Li3Y2AgSi4 in P-4m2 by DFT-r2SCAN -> magnetic moment 0.00 μB per atom
CaP2Zn in R-3m by DFT-r2SCAN -> magnetic moment 0.00 μB per atom
KCuZrS3 in Cmcm by r2SCAN+rVV10 -> magnetic moment 0.00 μB per atom
AsRuSb in Pmn2_1 by DFT-r2SCAN -> magnetic moment 0.00 μB per atom
WO2Cl2·H2O in Pmn2_1 by DFT-r2SCAN -> magnetic moment 0.00 μB per atom
Al2O7Pb2Sr2 in P-3m1 by DFT-HSE06 -> magnetic moment 0.00 μB per atom
AlCsSe2 in C2/c by r2SCAN+rVV10 -> magnetic moment 0.00 μB per atom
ZrCuSiAs-type LaMnAsO in P4/nmm by DFT-r2SCAN -> magnetic moment 0.00 μB per atom